Computed values

DFT-PBEsol predicts that a neutral In_i center in Ti4InAlC2 in P-6m2 (32 atoms per supercell) has a near-Fermi-level density of states (DOS, window half-width ≈ 0.4 eV) of 0.386 states/eV per atom. DFT-HSE06 predicts that the (100) surface of PbGeSSe in Pmn21 (6.1 Å film) has a computed Eg (direct) of 1.351 eV. vdW-DF2 gives a (100)-oriented surface of Sr2LaTaAs4 in C2/m (film thickness 7.1 Å) a vacuum work function of 1.33 eV. DFT-PBE gives a (11-20)-oriented surface of BaHgO2 in R-3m (film thickness 8.4 Å) an ionization energy of 4.19 eV. DFT-PBE predicts that a (010)-oriented surface of Pb2Bi2Te5 in Cm (film thickness 6.3 Å) (remark: doubtful: it includes the strain energy of another functional's geometry) has a surface formation energy of 0.09 J m-2. DFT-PBE gives a (110)-oriented surface of tetragonal tungsten disilicide in I4/mmm (film thickness 9.1 Å) a vacuum work function of 4.33 eV. In the lab, WSi2 (I4/mmm) shows a work function of 4.62 eV. HSE06@PBE gives an Y_Ba center in tetragonal barium peroxide in I4/mmm (site fraction 1/8) a computed maximum gap around the Fermi energy of 3.031 eV, a computed ε(lowest unoccupied) − ε(highest occupied) of 3.031 eV, a total magnetic moment per cell of 1 μ_B and a largest local magnetic moment (spin contribution) of 0.333 μ_B. DFT-PBEsol predicts that a (11-20)-oriented surface of GaAlAs2 in P3m1 (film thickness 4.0 Å) has an E_vac − E_CBM of 3.78 eV. DFT-PBE predicts that a Hf_Zr center in zirconium disilicide (ZrSi2) in C2/c (site fraction 1/10) has a near-Fermi-level density of states (DOS, window half-width ≈ 0.4 eV) of 0.254 states/eV per atom. DFT-PBEsol predicts that PbSnTe2 in R-3m has a unit-cell parameter a of 4.501 Å, a lattice constant c of 22.09 Å, a mass per unit volume of 7.472 g/cm^3, an average distance from each atom to its closest neighbor of 3.167 Å and a smallest interatomic separation of 3.150 Å. DFT-PBE gives Cs2PdHgI6 in I4/mmm a unit-cell parameter a of 8.673 Å and a lattice constant c of 11.93 Å. DFT-PBE predicts that a (11-20)-oriented surface of Ge3Si in R3m (4.0 Å thick hydrogen-passivated film) has a computed Eg (direct) of 2.230 eV. DFT-PBEsol predicts that a (010)-oriented surface of NbW in Cmme (film thickness 9.1 Å) has a vacuum work function of 4.36 eV. r2SCAN+rVV10 predicts that a Nb_Mo center (next to 6 S) in MoSSe in P-6m2 (site fraction 1/8) (remark: doubtful: it includes the strain energy of another functional's geometry) has a substitution energy E_sub of -0.81 eV. DFT-r2SCAN gives a Pb_Ba center in Ba2TiMnO6 in Fm-3m (site fraction 1/8) (remark: not the ground state) a total magnetic moment per cell of 12 μ_B and a largest local magnetic moment (spin contribution) of 2.727 μ_B. rev-vdW-DF2 predicts that an As_Se center (site 5 of 5) in Pt3SSe5 in Cm (site fraction 1/15) has a substitution energy E_sub of 0.13 eV.